First-principles data

HISS predicts that the (010) surface of GaAl2As3 (Pmn21) (12.1 Å film) (remark: doubtful: it includes the strain energy of another functional's geometry) has a specific surface energy of 0.89 J/m².
PET-MAD-S 1.6 (machine-learned potential) predicts that RuMo$_{4}$Nb$_{5}$(110) (P4/mmm) (d$_{slab}$ = 9.0 Å) has a specific surface energy of 2.63 J/m².
vdW-DF-cx predicts that RhMo$_{2}$Ta$_{3}$(010) (Cmmm) (d$_{slab}$ = 13.4 Å) (remark: doubtful: it includes the strain energy of another functional's geometry) has a specific surface energy of 3.67 J/m².
r²SCAN+D3(BJ)+SOC predicts that the (100) surface of HfIrGe (Pnma) (6.5 Å film) (remark: doubtful: it includes the strain energy of another functional's geometry) has a specific surface energy of 2.32 J/m².
SevenNet-l3i5 (machine-learned potential) gives the (10-10) surface of TiTaC2 (P-3m1) (6.3 Å film) a specific surface energy of 3.50 J/m².
GGA-PBEsol predicts that Sn$_{6}$PdPt$_{2}$(10$\bar{1}$0) (P$\bar{3}$m1) (d$_{slab}$ = 11.8 Å) has a specific surface energy of 0.86 J/m².
revTPSS predicts that SrNaAs(110) (F$\bar{4}$3m) (d$_{slab}$ = 15.1 Å) (remark: doubtful: it includes the strain energy of another functional's geometry) has a specific surface energy of 0.54 J/m².
MS-B86bl gives the (10-10) surface of Y2ZrRh3 (P-3m1) (12.2 Å film) (remark: doubtful: it includes the strain energy of another functional's geometry) a specific surface energy of 1.34 J/m².
GGA-PBEsol gives Cu$_{2}$NiCo(11$\bar{2}$0) (R$\bar{3}$m) (d$_{slab}$ = 6.2 Å) a specific surface energy of 2.36 J/m².
HSE12s gives Zn$_{5}$AuPd$_{4}$(110) (P4/mmm) (d$_{slab}$ = 8.1 Å) (remark: doubtful: it includes the strain energy of another functional's geometry) a specific surface energy of 1.24 J/m².
r²SCAN gives AlWTi$_{2}$(110) (Fm$\bar{3}$m) (d$_{slab}$ = 4.5 Å) a specific surface energy of 2.35 J/m².
r²SCAN predicts that the (100) surface of HfPTe (Immm) (10.8 Å film) has a specific surface energy of 1.17 J/m².